Crystal, Symmetry, Functional, Theoretical band gap E_g [eV]
MgCr2O(PO4)2, Pnma, r²SCAN+U, 2.34
tetragonal MgMn₂O₄, -, r²SCAN+U, 1.68